Calculated properties

r²SCAN+U gives rhombohedral Ba2Cu3RhF12 (barium copper rhodium fluoride) [R-3m] a formation energy of -2.52 eV per atom.

hybrid DFT (HSE06) predicts that tetragonal SrSm2Al2O7 (strontium samarium aluminum oxide) [I4/mmm] (remark: 4f levels left out) has a calculated band gap of 5.06 eV.

r²SCAN+rVV10 predicts that monoclinic Cs3Sr2PaSe6 (cesium strontium protactinium selenide) [C2/m] has a calculated band gap of 2.00 eV.

DFT (r2SCAN) predicts that Ca2PdCu3Sb4 [P-4m2] has an interband ε2 (3 eV) of 14 and an interband ε2 (5 eV) of 6.6.

r²SCAN+rVV10 shifted to the HSE06 gap predicts that monoclinic Ba2MgIn2As4 (barium magnesium indium arsenide) [C2/m] has a refractive index at 589 nm (at 10° from c) of 3.52, a refractive index at 589 nm (along b) of 3.72 and a refractive index at 589 nm (at 28° from a) of 4.05.

r²SCAN+rVV10 predicts that RbKSiSeS2 [C2/m] has a mean Bader basin volume (Rb) of 28.7 Å³, a mean Bader basin volume (K) of 21.9 Å³, a mean Bader basin volume (Si) of 6.7 Å³, a mean Bader basin volume (Se) of 43.2 Å³ and a mean Bader basin volume (S) of 36.1 Å³.

DFT (r2SCAN) gives orthorhombic Zr3ZnN (zirconium zinc nitride) [Cmcm] an elastic constant (C44) of 84.4 GPa, an elastic constant (C55) of 84.3 GPa and an elastic constant (C66) of 99.5 GPa.

DFT (r2SCAN) predicts that monoclinic La2Co2Ge (lanthanum cobalt germanide) [C2/c] has a plasma frequency of 1.47 eV, a rms Fermi velocity of 1.69 ×10⁵ m/s, a resistivity times mean free path of 41.2 ×10⁻¹⁶ Ω m², a lowest plasma frequency of 1.35 eV, a highest plasma frequency of 1.62 eV and a resistivity times mean free path along best axis of 34.9 ×10⁻¹⁶ Ω m².

DFT (r2SCAN) predicts that tetragonal SrLaRh2N2 (strontium lanthanum rhodium nitride) [P-4m2] has a quadrupole coupling size (La) of 28.4 MHz, a highest NQR line (La) of 6.08 MHz, a field gradient Vzz (Rh) of -14.4 ×10²¹ V/m², a field gradient's asymmetry (Rh) of 0.08, a field gradient Vzz (N) of -3.26 ×10²¹ V/m² and a field gradient's asymmetry (N) of 0.12.

DFT (r2SCAN) gives tetragonal CaCoRuGe2 (calcium cobalt ruthenium germanide) [I-4m2] a log moment slope with log volume of 11.2 and a hydrostatic bulk modulus of 103 GPa.

r²SCAN+U gives triclinic Li3FeRhO5 (lithium iron rhodium oxide) [P-1] a mean electron effective mass of 19.00 electron masses.

hybrid DFT (HSE06) predicts that α-Zn3P2 has a calculated band gap of 1.20 eV. In experiments on Zn3P2 (P42/nmc), the band gap is 1.5 eV (300 K, direct).

DFT (r2SCAN) gives YCu3Ga2 [Cmmm] a states at the Fermi level of 0.34 per eV per atom.

DFT (r2SCAN) predicts that the 193Ir Mössbauer spectrum of trigonal InGaIrO6 (indium gallium iridium oxide) [P-31c] has an isomer shift against Ir metal (Ir) of 0.80 mm/s.

DFT (r2SCAN) gives tetragonal intermetallic Ni8Pt [I4/mmm] a formation energy of -0.03 eV per atom.

DFT (r2SCAN) gives orthorhombic HfNb2Ge (hafnium niobium germanide) [Cmcm] a width of hyperbolic range of 0.00 eV and a mean interband ε2 from 800 to 2500 nm of 47.